Simulation summary

WSi₂, step edge parallel to [1-11] between (110) terraces, C11b structure, unreconstructed, one layer high, from the vicinal (3 2 -1) surface with terraces 9.8 Å wide, lowest-energy edge termination in PBEsol at midway chemical potentials, whose least coordinated atom is Si with 5 neighbours, stoichiometric
functional: LDA on rescaled PBEsol geometries
remark: such dipoles came out smaller than the few measured ones
step dipole moment per period (positive if it lowers the work function): -0.155 D

interstitial O in amorphous In-Ga-Zn oxide (In:Ga:Zn = 3:1:1), at a site where it rests at charge 0 as a peroxide ion, with O bonded to In at 2.26 Å, In at 2.29 Å, In at 2.31 Å, and O bonded to In at 2.27 Å, In at 2.28 Å
functional: HSE06
remark: a learned potential made the glass; not checked against measurements, and a related check on crystals missed; a single hole may be bound too weakly; one site in one model
transition level below conduction band (0/-1): -0.02 eV
transition level below conduction band (-1/-2): 0.38 eV
transition level above valence band (0/-1): 2.02 eV
transition level above valence band (-1/-2): 1.62 eV

4H-SiC (P6₃mc, #186), zinc substituting for carbon, 4H, C(h) site, neutral charge state, 2 unpaired electrons, directionally averaged
functional: HSE06 (partly with r2SCAN force constants) + T-matrix and Boltzmann transport
remark: the same calculation in r2SCAN missed its lab check; leaves out scattering by the defect's spin or reorientation; may not be converged in the phonon mesh; from a small supercell, whose images affect the defect strongly
threshold defect concentration (lowering the lattice thermal conductivity at 300 K by 10%): 9.7e+17 cm⁻³
threshold defect concentration (lowering the lattice thermal conductivity at 300 K by 50%): 2.3e+19 cm⁻³

ScAl7N8 (Cm), Zn on Al's site, an ordered alloy, on the 2a site with 4 N neighbours at a mean 1.91 Å
functional: DD-RSH-CAM
remark: a lower state may be missing; the carriers may be the host's own; a charge may not be stable; a further charge may be stable; this method missed its lab check
highest stable charge: 1 e

cuprite (Cu₂O), interstitial hydrogen, q = +1
functional: r2SCAN
remark: such values missed their lab check
initial-state O 1s binding-energy shift from the perfect crystal (one atom 1.4 Å from the defect's centre): 0.60 eV
initial-state O 1s binding-energy shift from the perfect crystal (one atom 1.7 Å from the defect's centre): 1.33 eV
initial-state O 1s binding-energy shift from the perfect crystal (one atom 3.1 Å from the defect's centre): 1.13 eV

β-Si₃N₄(0001) with NH₂ and NH coverages of 6.0 and 6.0 nm⁻², etch step (*N)2(*NH)Sn(NH2) + HF(g) → (*N)2(*NH)SnF + NH3(g) (HF replacing NH2; Sn in place of the reacting Si atom), lateral cell size: 1.50 nm²
functional: HSE06-D3(BJ)//r2SCAN+rVV10
theoretical gap of the thin slab with its surface states (before the step): 4.05 eV
highest occupied level of the slab (before the step, relative to vacuum): -4.85 eV
lowest unoccupied level of the slab (before the step, relative to vacuum): -0.80 eV
theoretical gap of the thin slab with its surface states (after the step, with any gaseous product gone): 4.32 eV
highest occupied level of the slab (after the step, with any gaseous product gone, relative to vacuum): -5.14 eV
lowest unoccupied level of the slab (after the step, with any gaseous product gone, relative to vacuum): -0.82 eV

Co(CO)₃(NO) precursor or reactant on an unpassivated α-Al₂O₃(0001) surface, not dissociated, surface concentration 0.73E14 cm-2
functional: rev-vdW-DF2//r2SCAN+rVV10
remark: not checked against measurements; a bond of the surface opens
adsorption energy (negative if bound): -0.99 eV

a-InGaZnO₄ obtained at a quenching rate of 270 K ps⁻¹, In atom (bonded to 5 O; 1.83 Å from the defect) at an O vacancy (charge +2; the missing O was bonded to 3 In and 1 Zn; nearest metals In at 1.8 Å, Zn at 2.2 Å, In at 2.4 Å, In at 2.6 Å and Zn at 3.3 Å)
functional: r2SCAN
remark: not checked against measurements; a learned potential made the glass; includes a lasting rearrangement of the glass; without the cell's charged background, about 0.2 eV higher per unit of positive charge; with the core hole its sign may differ
initial-state In 1s binding-energy shift (relative to its element's mean in the defect-free film): 0.76 eV
initial-state In 1s binding-energy shift (relative to the same atom without the defect): 0.70 eV

gas-phase dissociative electron attachment e⁻ + RuCpH(CO)2 → RuH(CO)2⁻ + Cp
functional: ωB97M-V//ωB97X-D3(BJ)
remark: not checked against measurements
thermochemical threshold energy at 0 K: 2.99 eV

CH₂C* dissociation into CH₂* and C* on the Co/Si-terminated CoSi(100) surface
functional: harmonic transition-state theory on rev-vdW-DF2
remark: this method missed its lab check on barriers
log10 of the forward rate constant in s⁻¹ (200 °C): -6.5
log10 of the forward rate constant in s⁻¹ (300 °C): -3.1
log10 of the forward rate constant in s⁻¹ (400 °C): -0.7

the gas-phase reaction V(OMe)4 + NH3 → V(NH2)(OMe)3 + MeOH
functional: r2SCAN-D4//PBE0-D3(BJ)
remark: not checked against measurements; the saddle lies below the separated products; the barrier from the reactants' complex may be much higher
activation enthalpy at 298 K (one step, from separated reactants): 45.1 kJ/mol

unsupported 5-cation-layer (111) slab cleaved from ferroelectric o-HfO₂ (Pca21), polar c axis, +3% in-plane biaxial strain, 1 OH⁻ on the P+ face and 1 H⁺ on the P− face per 48 Å²
functional: r2SCAN+rVV10
remark: not checked against measurements
effective coordination number in cation layer 1 (counted from the polarization's positive face): 5.7
effective coordination number in cation layer 2 (counted from the polarization's positive face): 6.5
effective coordination number in cation layer 3 (counted from the polarization's positive face): 6.6
effective coordination number in cation layer 4 (counted from the polarization's positive face): 6.6
effective coordination number in cation layer 5 (counted from the polarization's positive face): 5.6

dissociation of adsorbed CH₃NH into CH₂NH* and H* on Si-terminated TaSi₂(10-12)
functional: optB88-vdW//rev-vdW-DF2
remark: the same calculation in rev-vdW-DF2 missed its lab check
activation barrier from the adsorbed reactant: 1.67 eV

reaction TaHCl₄* + H* → TaCl₄* + H₂* on Al-terminated Al₃Ta(110)
functional: harmonic transition-state theory on RPBE//rev-vdW-DF2
remark: a lower minimum lies just before the saddle
log10 of the forward rate constant in s⁻¹ (200 °C, per site at unit coverages): 3.1
log10 of the forward rate constant in s⁻¹ (300 °C, per site at unit coverages): 5.0
log10 of the forward rate constant in s⁻¹ (400 °C, per site at unit coverages): 6.3

dissociative electron attachment to gas-phase BF₂Cl yielding Cl⁻ and BF₂
functional: ωB97M-V//ωB97X-D3(BJ)
remark: not checked against measurements
thermochemical threshold energy at 0 K: 1.73 eV

Al (Fm-3m), cleavage through a sheet of interstitial H in the (111) plane, 14.52 H per nm² or 1 per primitive cell of the plane, neutral cell, cut between atomic planes 2.30 Å apart
functional: r2SCAN+rVV10 on r2SCAN geometries
remark: not checked against measurements; the guests by themselves already part the crystal
change in the rigid work of separation per H atom (from the pure crystal's): 0.00 eV
peak traction (in rigid separation, estimated at r2SCAN's peak opening): 16.3 GPa
relative change in the peak traction (from the pure crystal's, estimated at r2SCAN's peak opening): 16.6 %